Within transition-state theory on RPBE with r2SCAN+rVV10's prefactor, a single W adatom at a B step (with a triangular microfacet) of Cu(111) (remark: the same calculation in r2SCAN+rVV10 missed its lab check on barriers; the adatom is metastable, as it's lower once it enters or rearranges the surface; functionals disagree on its spin) is found to have an edge-diffusion jump rate per path along the base of the step at 25 °C of 3.3e+07 s⁻¹, an edge-diffusion jump rate per path along the base of the step at 100 °C of 2.9e+08 s⁻¹, an edge-diffusion jump rate per path along the base of the step at 250 °C of 3.3e+09 s⁻¹ and an edge-diffusion jump rate per path along the base of the step at 400 °C of 1.3e+10 s⁻¹.
RuCp2 adsorbed on α-cristobalite SiO2(101) with 4.9 Si-H per nm² (undissociated, 0.61 molecules/nm²) was studied in RPBE-D3//r2SCAN+rVV10 (remark: not checked against measurements), where its energy of adsorption, negative when adsorption is favorable equals -0.45 eV.